Computed values

NaLiSn4O6 (space group P-3m1); MACE-MPA-0 (machine-learned potential); min. optical phonon freq. at Γ (imag. as negative): -60.10 cm^-1
B2NP (space group P-6m2); PET-OMat-S+D3(BJ) (machine-learned potential); min. optical phonon freq. at Γ (imag. as negative): -220.7 cm^-1
V2SiN2S2 (space group P-6m2), -0.8% biaxial strain in the (0001) plane; GGA-PBE; min. optical phonon freq. at Γ (imag. as negative): 150.5 cm^-1
Mg4TiSnO8 (space group P2/m); GGA-PBEsol; min. optical phonon freq. at Γ (imag. as negative): -99.73 cm^-1; mean high-frequency relative permittivity: 3.996; directionally averaged long-wavelength refractive index: 1.999
Ruddlesden-Popper Ba2SnO4, -2.4% (001) biaxial strain; rigid-ion Morse (force field); min. optical phonon freq. at Γ (imag. as negative): 89.20 cm^-1
Sn2S2SeTe (space group P3m1), on the lattice of Mo2S2SeTe; r2SCAN+rVV10; min. optical phonon freq. at Γ (imag. as negative): 15.17 cm^-1
ordered Ge0.3Si0.7 (space group R3m); PET-OMAD-S (machine-learned potential); min. optical phonon freq. at Γ (imag. as negative): 52.75 cm^-1
wurtzite GaP (space group P63mc); BLYP+D3; min. optical phonon freq. at Γ (imag. as negative): 81.08 cm^-1
wurtzite GaN (space group P63mc); LDA; min. optical phonon freq. at Γ (imag. as negative): 139.9 cm^-1; mean high-frequency relative permittivity: 5.642; directionally averaged long-wavelength refractive index: 2.375 [experimental value: electronic permittivity = 5.35 (hexagonal, 298 K), refractive index = 2.4 (hexagonal)]
CuPt-ordered InP0.5As0.5, uniaxial strain ε = -1% along [0001]; LDA; min. optical phonon freq. at Γ (imag. as negative): 45.28 cm^-1
geikielite (MgTiO3) (space group R-3); GGA-PBEsol; min. optical phonon freq. at Γ (imag. as negative): 223.7 cm^-1; mean high-frequency relative permittivity: 4.744; directionally averaged long-wavelength refractive index: 2.178; extraordinary minus ordinary refractive index: -0.301 [experimental value: refractive index = 2.19 (geikielite (hexagonal), mean index)]
ordered AlP0.75As0.25 (space group R3m); GFN1-xTB (tight binding); min. optical phonon freq. at Γ (imag. as negative): 55.26 cm^-1